DFT results

formula	space group	system	theory	remark	result
the reaction Ti(N(CH3)2)2Cl2* → Ti(N(CH3)2)Cl2* + N(CH3)2* on Si-terminated C54-TiSi2(111) precovered with 17.6 Si per nm²	-	1.36 nm² cell	optB88-vdW//rev-vdW-DF2	the same calculation in rev-vdW-DF2 missed its lab check on clean surfaces' barriers; the layer has a lower arrangement that the search missed; the saddle has no imaginary mode on a rigid slab; counts from the reactant's rearranged layer; the search may have missed a lower arrangement of the layer; DFT didn't follow the whole path; it binds differently on the clean surface	ΔETS relative to the clean surface (gas-phase reference for both) 0.60 eV
amorphous In-Ga-Zn oxide (In:Ga:Zn = 1:3:2)	-	Zn atom (neighbours O at 1.85, 1.90 and 1.93 Å; nearest metal Ga at 3.11 Å; 2.38 Å from the defect) at interstitial H (charge +1; as a hydroxyl; nearest metals Zn at 2.4 Å, Ga at 2.4 Å, In at 2.7 Å, Zn at 3.1 Å and In at 3.1 Å)	LAK ΔSCF on r²SCAN geometries	not checked against measurements; a learned potential made the glass; without the cell's charged background, about 0.2 eV higher per unit of positive charge	Zn 2p binding energy relative to the average for zinc in the defect-free film 0.84 eV
NbRuP	Pnma	r2SCAN structure, axes b < a < c	HSE06 hybrid DFT	-	Sharvin conductance per unit area through the (111) plane 0.178 ×10¹⁵ S/m²
reaction Al(CH3)3* → Al(CH3)2* + CH3* on Al-terminated θ-CuAl2(001) precovered with 2.2 hfac per nm²	-	1.83 nm² cell, hfac: hexafluoroacetylacetonate	harmonic transition-state theory on RPBE//rev-vdW-DF2	the layer rearranges into a lower form than its reference; the surface itself rearranges; counts from the reactant's rearranged layer; the search may have missed a lower arrangement of the layer; may be too fast, as any rise to the separated fragments isn't counted; the reactant is unbound in this method, so this means little	log10 of the forward rate constant in s⁻¹ at 200 °C -3.7; log10 of the forward rate constant in s⁻¹ at 300 °C -1.2; log10 of the forward rate constant in s⁻¹ at 400 °C 0.5
rock-salt MgO	-	magnesium-site tin (Sn_Mg), each chemical potential set to the energy per atom of the pure element	HSE06 hybrid DFT	not checked against measurements	midgap formation energy 4.77 eV; defect charge state q (EF at midgap) 2 e; ΔEf(q = +2) with the Fermi energy at the VBM -1.77 eV; ΔEf(q = 0) with the Fermi energy at the VBM 7.16 eV
Si(100)-(2×1):H with H–Si–Si–H dimers	-	O atom (in C6H15O3Si; bonded to C and Si; one of 3 alike) of the adsorbed product of the step Si-H* + Si(OEt)4 → Si-Si(OEt)3* + EtOH, 0.85 nm⁻² coverage	r²SCAN on r²SCAN+rVV10 geometries	the product may have lower forms	ground-state Bader charge of O -1.39 e; O Bader charge (core-hole state, incl. hole charge) -0.79 e; Bader electron gain ΔN of the adsorbate in response to core ionization (overestimates the transferred charge) 0.55; spread of initial-state O 1s binding-energy shifts over like sites (maximum minus minimum) 0.06 eV
InGaZnO4 quenched into the amorphous state at 270 K ps⁻¹	-	In atom (with a share of the trapped electrons; neighbours O at 2.11, 2.19, 2.23 and 2.33 Å; nearest metal Ga at 2.85 Å; 2.25 Å from the defect) at an O vacancy (charge 0; the missing O was bonded to 2 In, 1 Ga and 1 Zn; nearest metals Ga at 1.5 Å, Zn at 2.2 Å, In at 2.3 Å, In at 2.8 Å and Ga at 3.3 Å)	HSE06 ΔSCF on r²SCAN geometries	not checked against measurements; a learned potential made the glass	In 3d binding energy relative to the average for indium in the defect-free film -0.33 eV
single Au atom on unsupported 1H-phase WS2 monolayer with a pore left by removing one W and its full shell of six S	-	-	HSE06+rVV10 on r²SCAN+rVV10 geometries	the same calculation in r2SCAN+rVV10 missed its lab check; the empty opening is metastable	Eb at the lowest-energy site, relative to the free atom (positive = bound) 5.97 eV; ΔE at the most stable site, relative to an adatom on the defect-free sheet -5.24 eV
silicon nitride cluster model Si(NH2)2(OH)-NHSiH3 in the second intermediate state of its H3PO4-facilitated Si–N hydrolysis in water	-	3 further explicit waters, etchant at 1 mol/L, associative path; at this point: adduct	B3LYP-D4/C-PCM	-	Si-N bond distance (bond to the leaving group) 1.724 Å
phosphosilicate glass (PSG) with P:Si = 1:8 (Si32P4O74 model)	-	reaction P=O + HF → P(F)-OH of one molecule with one P=O bond, at a 1.45 Å bond chosen as representative, where the P under attack has four O neighbors at 1.45, 1.55, 1.55 and 1.59 Å and the O of the double bond is bonded to 1 P	r²SCAN+rVV10	barely checked against measurements; the glass is a bond-switching model; probably about 0.2 eV too low, to judge by coupled cluster on molecules	transition-state energy relative to the gas-phase molecule and pristine glass 0.49 eV; reaction barrier measured from the molecule's most stable state beside the bond 1.25 eV
Ni monomer on bare NiAl(110)	-	-	transition-state theory on RPBE with r²SCAN+rVV10's prefactor	the same calculation in r2SCAN+rVV10 missed its lab check on barriers	per-path rate constant for hopping in the lowest-barrier direction at 25 °C 1.8e+06 s⁻¹; per-path rate constant for hopping in the lowest-barrier direction at 100 °C 3.4e+07 s⁻¹; per-path rate constant for hopping in the lowest-barrier direction at 250 °C 9.4e+08 s⁻¹; per-path rate constant for hopping in the lowest-barrier direction at 400 °C 6e+09 s⁻¹
fcc Rh(110) with one adsorbed N atom per cell	-	123 Å² surface cell	PBEsol + Boltzmann transport	the same calculation in r2SCAN missed its lab check	degree of diffuse electron scattering, 1 - p (0 when purely specular) 0.583; current-direction-averaged slope of film resistivity versus inverse thickness per surface, thick-film limit 3.50 μΩ cm nm; dρ/d(1/t) per surface in the thick-film limit, J ∥ [1-10] 2.85 μΩ cm nm; dρ/d(1/t) per surface in the thick-film limit, J ∥ [001] 4.14 μΩ cm nm; diffuse surface scattering cross section per defect 12.5 Å²; increase in ρt over the clean surface, normalized to 1 defect per nm² 0.75 μΩ cm nm
NiCp(NO) adsorbed on Ni-terminated δ-Ni2Si(100) (axes b < a < c)	-	-	rev-vdW-DF2	this method missed its lab check on binding energies	harmonic ΔG_ads at 200 °C, 10 Pa -1.61 eV; harmonic ΔG_ads at 300 °C, 10 Pa -1.34 eV; harmonic ΔG_ads at 400 °C, 10 Pa -1.06 eV
bare Mo(110)	-	reaction Ru(PhEt)(Et-chd) → C16H21Ru* + H* (by C-H scission; Ru(PhEt)(Et-chd) = (1-ethyl-1,4-cyclohexadiene)(ethylbenzene)ruthenium), 1.12 nm² cell, gas at 10 Pa	transition-state theory on rev-vdW-DF2//r²SCAN+rVV10	this method missed its lab check on sticking probabilities; crowded by its periodic images; the adsorbed molecule has a nearly broken bond	Arrhenius activation energy for reaction from the adsorbed state (250 °C) 0.31 eV; log10 of the forward rate constant from the adsorbed state (s⁻¹) at 250 °C 10.8
the gas-phase dissociative ionization e⁻ + NbO(OH) → NbO⁺ + OH + 2 e⁻	-	-	B2GP-PLYP-D3(BJ)//ωB97X-D3(BJ)	not checked against measurements	thermodynamic threshold energy at 0 K 11.79 eV
dissociative electron capture by gaseous ScCl2I to give ScClI + Cl⁻	-	-	CCSD(T)//ωB97X-D3(BJ)	not checked against measurements	thermodynamic threshold energy at 0 K 1.83 eV